Simulation summary

Q: What does transition-state theory on rev-vdW-DF2//r2SCAN+rVV10 give for the reaction NH2* + HexSH → C6H13S* + NH3 (HexSH = hexanethiol) on amorphous Si$_3$N$_4$ surface with 4.3 NH$_2$ nm⁻² and 4.3 NH nm⁻² (1.16 nm² slab cell, gas phase at 10 Pa) (remark: this method missed its lab check on sticking probabilities; a higher saddle may lie on the way; its edge-sharing tetrahedra may be unusually reactive; one patch of a glass that a learned potential made; the slab has a lower form)?
A: The log10 of the net turnover frequency in s⁻¹ at 150 °C, neglecting competing reactions is -5.4, the log10 of the net turnover frequency in s⁻¹ at 250 °C, neglecting competing reactions is -4.8, the log10 of the net turnover frequency in s⁻¹ at 350 °C, neglecting competing reactions is -4.4 and the log10 of the net turnover frequency in s⁻¹ at 450 °C, neglecting competing reactions is -4.1.